- interstitial H atom near the interface of a HfSiO$_4$ layer on Si(001), Δz = 3.7 Å into Si from interface 1 (top (001) face, Si against HfSiO$_4$), 2 Si bonded in the +1 state, 1 Si in the -1 state: HSE06 (remark: one site in one model; this method missed its lab check) isotropic part of the 29Si hyperfine tensor at the atom with the largest spin, charge state 0 -124.8 MHz
- V_C near the interface in SiO$_2$/4H-SiC model 3, with SiO$_2$ on both polar faces, in 4H-SiC, 0.7 Å from interface 2 on the C face (000-1) facing SiO$_2$, bonded to 4 Si: HSE06 (remark: one site in one model; this method missed its lab check) isotropic part of the 29Si hyperfine tensor at the atom with the largest spin, charge state -1 -378.8 MHz